monoclinic (P21/c) ZrO2 with La on 6.25% of the cation sites and Nb on 6.25% of the cation sites, stress-free, one quasi-random Zr28La2Nb2O64 cell by r2SCAN+rVV10 (remark: not checked against measurements) -> mean optical permittivity 4.98
monoclinic (P21/c) Hf0.75Zr0.25O2 with Al on 12.5% of the cation sites and compensating vacancies on 3.12% of the O sites, stress-free, one quasi-random Hf21Zr7Al4O62 cell by DFT-r2SCAN (remark: not checked against measurements) -> mean optical permittivity 4.39
monoclinic La:ZrO₂ (space group P21/c) with 12.5% La on the cation sublattice, 3.12% compensating vacancies on the O sublattice and sequential dopant filling of adjacent cation layers perpendicular to the polar phase's c axis, no external stress, supercell composition Zr₂₈La₄O₆₂ by DFT-PBEsol (remark: not checked against measurements) -> mean optical permittivity 5.22
lead-doped tetragonal ZrO₂ (space group P42/nmc) with Pb on 6.25% of its cation sites and compensating vacancies on 3.12% of its O sites, fully relaxed Zr₃₀Pb₂O₆₂ supercell, one special quasi-random structure by DFT (LDA) (remark: not checked against measurements) -> mean optical permittivity 5.70
monoclinic (P21/c) ZrO2 with Ba on 6.25% of the cation sites and Mo on 6.25% of the cation sites, stress-free, one quasi-random Zr28Ba2Mo2O64 cell by r2SCAN+rVV10 (remark: not checked against measurements; the monoclinic phase is strongly distorted) -> mean optical permittivity 4.96
monoclinic Y:HfO₂ (space group P21/c) with 12.5% Y on the cation sublattice, 3.12% compensating vacancies on the O sublattice and sequential dopant filling of adjacent cation layers perpendicular to the polar phase's c axis, no external stress, supercell composition Hf₂₈Y₄O₆₂ by DFT-PBEsol (remark: not checked against measurements) -> mean optical permittivity 4.84
yttrium-doped tetragonal ZrO₂ (space group P42/nmc) with Y on 6.25% of its cation sites and compensating vacancies on 1.56% of its O sites, coherent with the (001) plane of the polar phase at -3% biaxial strain, in its own most stable orientation, one SQS supercell (Zr₃₀Y₂O₆₃) by DFT (LDA) (remark: not checked against measurements) -> mean optical permittivity 5.52
O-deficient, Mn-doped monoclinic ZrO₂ (P21/c), 9.38% of cation sites holding Mn and 4.69% of O sites empty for charge neutrality, fully relaxed Zr₂₉Mn₃O₆₁ supercell, one special quasi-random structure by DFT-PBEsol (remark: not checked against measurements) -> mean optical permittivity 5.34
tetragonal ZrO₂ in P42/nmc with Mo at 12.5% of the cation sites and cation vacancies at 6.25% of the cation sites for charge neutrality, fully relaxed Zr₂₆Mo₄O₆₄ supercell, one special quasi-random structure by r2SCAN+rVV10 (remark: not checked against measurements; the tetragonal cell is distorted, and is tetragonal only on average) -> mean optical permittivity 5.20
O-deficient, Cr-doped monoclinic HfO₂ (P21/c), 6.25% of cation sites holding Cr and 1.56% of O sites empty for charge neutrality, fully relaxed Hf₃₀Cr₂O₆₃ supercell, one special quasi-random structure by DFT-PBEsol (remark: not checked against measurements) -> mean optical permittivity 5.02
ZrO₂ in the tetragonal P42/nmc phase with 6.25% titanium substitution on the cation sublattice, coherent with the (001) plane of the polar phase at -3% biaxial strain, in its own most stable orientation, one SQS supercell (Zr₃₀Ti₂O₆₄) by r2SCAN+rVV10 (remark: not checked against measurements) -> mean optical permittivity 5.14
P21/c ZrO₂ with 3.12% of the cations replaced by Ga and 3.12% by Ta, fully relaxed Zr₃₀GaTaO₆₄ supercell, one special quasi-random structure by DFT-PBEsol (remark: not checked against measurements) -> mean optical permittivity 5.32
polar orthorhombic (Pca21) HfO2 with Te on 6.25% of the cation sites, stress-free, one quasi-random Hf30Te2O64 cell by DFT (LDA) (remark: not checked against measurements) -> mean optical permittivity 5.33
polar orthorhombic (Pca21) ZrO₂ with Ca on 3.12% of the cation sites and Nb on 6.25% of the cation sites, fully relaxed Zr₂₉Nb₂CaO₆₄ supercell, one special quasi-random structure by DFT-HSE06 (remark: not checked against measurements) -> mean optical permittivity 4.72
tetragonal HfO₂ in P42/nmc with Si at 3.12% of the cation sites and uncompensated O vacancies at 1.56% of the O sites, fully relaxed Hf₃₁SiO₆₃ supercell, one special quasi-random structure by DFT (LDA) (remark: not checked against measurements; the cell is held, and may deform if free) -> mean optical permittivity 5.36
charge-compensated Y/Sc co-doped polar orthorhombic ZrO₂ (Pca2_1) with Y on 6.25% and Sc on 6.25% of cation sites and vacancies on 3.12% of O sites, fully relaxed Zr₂₈Y₂Sc₂O₆₂ supercell, one special quasi-random structure by DFT (LDA) (remark: not checked against measurements; a more distorted form of the stress-free polar phase is lower) -> mean optical permittivity 5.33